When AlNi5 (Cmmm) (-1.5% uniaxial strain along [001]) is calculated with PBEsol, the lowest zone-center optical phonon frequency (negative if imaginary) is 184.8 cm^-1.
We ran r2SCAN+D3(BJ) on GaBr2I (P-1) (at 4 GPa) and found that its lowest zone-center optical phonon frequency (negative if imaginary) is 43.85 cm^-1.
When ZnCd2MgO4 (R3m) (+5.4% shear strain between [0001] and [11-20]) is calculated with MACE-MPA-0 (machine-learned potential), the lowest zone-center optical phonon frequency (negative if imaginary) is 28.34 cm^-1.
When Hg4MgSe3Te2 (R3m) is calculated with r2SCAN, the lowest zone-center optical phonon frequency (negative if imaginary) is 15.27 cm^-1.
We ran PET-OMat-S (machine-learned potential) on Al2Ru3W (P4/mmm) (+2% biaxial strain in the (100) plane) and found that its lowest zone-center optical phonon frequency (negative if imaginary) is 97.08 cm^-1.
When LaRa2PO6 (Fm-3m) is calculated with SOGGA, the lowest zone-center optical phonon frequency (negative if imaginary) is 97.28 cm^-1, the average high-frequency dielectric constant is 4.734, the mean long-wavelength refractive index is 2.176 and the birefringence (n_e − n_o) is 0.000.
We ran PBEsol on ZnCd4Mg2S7 (R3m) and found that its lowest zone-center optical phonon frequency (negative if imaginary) is 25.14 cm^-1, its average high-frequency dielectric constant is 5.591, its average κ_L at 300 K is 8.127 W/m·K, its κ_L (⊥ c, 300 K) is 9.124 W/m·K, its mean phonon thermal conductivity κ_ph at 300 K, excluding phonon-isotope scattering is 8.415 W/m·K and its mean long-wavelength refractive index is 2.364.
We ran r2SCAN on Ti2SnCGe2 (I-4m2) (on the lattice of SnSi2CGe2) and found that its lowest zone-center optical phonon frequency (negative if imaginary) is 14.14 cm^-1.
When SO2 (P1) (at 1 GPa) is calculated with PET-MAD-S 1.6+D3(BJ) (machine-learned potential), the lowest zone-center optical phonon frequency (negative if imaginary) is 69.70 cm^-1.
When A15 IrTi3 is calculated with r2SCAN, the lowest zone-center optical phonon frequency (negative if imaginary) is 97.80 cm^-1.
When CaMgAgY (F-43m) is calculated with HSE06, the lowest zone-center optical phonon frequency (negative if imaginary) is 69.76 cm^-1.
When CdZnMg4S6 (C2/m) (at 5 GPa) is calculated with PBEsol, the lowest zone-center optical phonon frequency (negative if imaginary) is 79.89 cm^-1, the average high-frequency dielectric constant is 6.609 and the mean long-wavelength refractive index is 2.571.
When AlGa2HgBa (I-4m2) (on the lattice of BaZnGa2Al) is calculated with r2SCAN, the lowest zone-center optical phonon frequency (negative if imaginary) is 58.99 cm^-1.
We ran PBEsol on Li2NaTaS4 (P-42m) (+3% biaxial strain in the (001) plane) and found that its lowest zone-center optical phonon frequency (negative if imaginary) is 63.08 cm^-1, its average high-frequency dielectric constant is 2.659, its mean long-wavelength refractive index is 1.631 and its birefringence (n_e − n_o) is -0.088.
We ran Stillinger-Weber (force field) on ZnS (P3m1) and found that its lowest zone-center optical phonon frequency (negative if imaginary) is 29.54 cm^-1.
We ran r2SCAN on PbAg5 (R32) and found that its lowest zone-center optical phonon frequency (negative if imaginary) is 47.78 cm^-1.
When Bi2ScNaO6 (R3) (+1.5% biaxial strain in the (0001) plane) is calculated with r2SCAN+D3(BJ), the lowest zone-center optical phonon frequency (negative if imaginary) is 111.2 cm^-1.
We ran PBEsol on Al (Pm-3n) and found that its lowest zone-center optical phonon frequency (negative if imaginary) is 108.9 cm^-1.
We ran MACE-MPA-0+D3(BJ) (machine-learned potential) on Ca2SrO3 (Immm) and found that its lowest zone-center optical phonon frequency (negative if imaginary) is -164.2 cm^-1.
When NiPd4 (I4/mmm) (+1% uniaxial strain along [110]) is calculated with MACE-MPA-0 (machine-learned potential), the lowest zone-center optical phonon frequency (negative if imaginary) is 85.33 cm^-1.
We ran r2SCAN on YRh3B2 (P6/mmm) and found that its lowest zone-center optical phonon frequency (negative if imaginary) is 96.97 cm^-1, its phonon resistivity ρ_ph perpendicular to c at T = 300 K is 78.65 uOhm cm, its phonon-limited electrical resistivity ρ_c at 300 K is 13.99 uOhm cm, its electron-phonon coupling strength λ is 0.730 and its electron MFP at 300 K is 4.926 nm.
We ran PBEsol on L21 InCu2Sc and found that its lowest zone-center optical phonon frequency (negative if imaginary) is 123.4 cm^-1.
We ran PBEsol on Mg4TeSe3 (Pm-3m) (+1% biaxial strain in the (111) plane) and found that its lowest zone-center optical phonon frequency (negative if imaginary) is 50.81 cm^-1.
We ran PBEsol on Al3P2As (P6_3mc) and found that its lowest zone-center optical phonon frequency (negative if imaginary) is 48.05 cm^-1, its average high-frequency dielectric constant is 8.751, its average κ_L at 300 K is 41.01 W/m·K, its κ_L (⊥ c, 300 K) is 48.03 W/m·K, its κ_ph ∥ c at 300 K is 26.98 W/m·K and its mean phonon thermal conductivity κ_ph at 300 K, excluding phonon-isotope scattering is 41.01 W/m·K.